Simulation summary

orthorhombic TcDyB2 [Pnma, #62] was studied in DFT (r2SCAN) (remark: 4f moments left out), where its magnetization M equals 0.00 μ_B/atom. rhombohedral BeGeN2 [R3m, #160] was studied in r2SCAN+rVV10, where its magnetization M equals 0.00 μ_B/atom. tetragonal Ti3Si [P4_2/n, #86] was studied in DFT (r2SCAN), where its magnetization M equals 0.00 μ_B/atom. Within DFT (r2SCAN), TaNiB [P-3m1] is found to have a magnetization M of 0.00 μ_B/atom.